Calculated properties

Q: What does r²SCAN+U give for O9 Sn2 Sr3 V1 (C2/m, #12)?
A: The hole effective mass along the b axis is 6.5 m_e, the hole effective mass along a direction 12° from [10−1] is 16 m_e and the hole effective mass along a direction 7° from [101] is 40 m_e.

Task: estimate the r²SCAN+U result for Ca2YWO6 (P21/c).
Answer: elastic stiffness C46 1.4 GPa